Q: What does r2SCAN give for the (11-20) MoSiC<sub>2</sub> surface in R3m (thickness t = 9.3 Å)?
A: The electronic DOS in a window of about ±0.2 eV centered on the Fermi energy is 0.422 states/eV per atom.